Computed values

DFT-r2SCAN run on GeN4Zr2 (space group I-42d) finished: theoretical density = 5.63 g/cc, energy of cohesion = 6.06 eV per atom
DFT-r2SCAN run on SeTi3 (space group Pm-3n) finished: theoretical density = 5.89 g/cc, decomposition energy (negative if stable) = 297 meV/atom, energy of cohesion = 4.55 eV per atom, electronic DOS g(E_F) = 1.19 per eV per atom
DFT-r2SCAN run on CrFeLaMnN4 (space group I-4) finished: theoretical density = 6.11 g/cc, decomposition energy (negative if stable) = 140 meV/atom, energy of cohesion = 5.04 eV per atom, electronic DOS g(E_F) = 0.05 per eV per atom
DFT-r2SCAN run on Ag2Al (space group Immm), nonmagnetic calculation finished: theoretical density = 8.21 g/cc, energy of cohesion = 3.15 eV per atom, electronic DOS g(E_F) = 0.211 per eV per atom; vs experimental value: Ag2Al (Mg type (hP2), P63/mmc): density = 8.12 g/cm³
DFT-r2SCAN run on CrS2Sn (space group R-3m) finished: theoretical density = 4.66 g/cc, decomposition energy (negative if stable) = 37 meV/atom, energy of cohesion = 3.88 eV per atom, electronic DOS g(E_F) = 0.19 per eV per atom
DFT-r2SCAN run on GaHf3In2 (space group Cmmm) finished: theoretical density = 11.40 g/cc, decomposition energy (negative if stable) = 83 meV/atom, energy of cohesion = 4.74 eV per atom, electronic DOS g(E_F) = 0.55 per eV per atom
DFT-r2SCAN run on K3Mo4Na2Nb4O24Sr3 (space group P4/mmm) finished: theoretical density = 5.19 g/cc, decomposition energy (negative if stable) = 29 meV/atom, energy of cohesion = 5.81 eV per atom, electronic DOS g(E_F) = 0.18 per eV per atom
DFT-r2SCAN run on AlO4P (space group P2) finished: theoretical density = 2.38 g/cc, decomposition energy (negative if stable) = 207 meV/atom, energy of cohesion = 5.71 eV per atom; vs experimental value: AlO4P (phase not stated): density = 2566 kg/m³ (298 K)
r²SCAN+U run on Li3Fe(O2)3 (space group P6322) finished: theoretical density = 2.96 g/cc, decomposition energy (negative if stable) = 299 meV/atom
DFT-r2SCAN run on Co3B (space group I-4) finished: theoretical density = 8.49 g/cc, decomposition energy (negative if stable) = 38 meV/atom, energy of cohesion = 5.20 eV per atom, electronic DOS g(E_F) = 0.72 per eV per atom; vs experimental value: Co3B (orthorhombic, Pnma): density = 8.13 g/cm³
DFT-r2SCAN run on Ba4Mn2Hf2O11 (space group P42/mmc) finished: theoretical density = 7.24 g/cc, decomposition energy (negative if stable) = 57 meV/atom, energy of cohesion = 6.18 eV per atom
r²SCAN+rVV10 run on HfN2O7 (space group C2/c) finished: theoretical density = 3.92 g/cc, decomposition energy (negative if stable) = 76 meV/atom, energy of cohesion = 4.88 eV per atom